DFT results

## FeCrSiGe [No. 123], 2 + 2 superlattice
PBEsol+DMFT results
largest lasting moment of a d shell in the paramagnet: 1.989 μB
largest instantaneous moment of a d shell: 2.662 μB

## AuNi₄Sc [No. 216]
PBEsol+DMFT results
largest lasting moment of a d shell in the paramagnet: 0.177 μB
largest instantaneous moment of a d shell: 1.011 μB
mass enhancement of the quasiparticles: 1.702

## ZnCoPd6 [P-6m2], 1 + 1 superlattice
PBEsol+DMFT results
largest lasting moment of a d shell in the paramagnet: 1.874 μB
largest instantaneous moment of a d shell: 1.995 μB

## GaAlRh₂ [No. 164], 3 + 3 superlattice
PBEsol+DMFT results
largest lasting moment of a d shell in the paramagnet: 0.050 μB
largest instantaneous moment of a d shell: 1.163 μB
mass enhancement of the quasiparticles: 1.083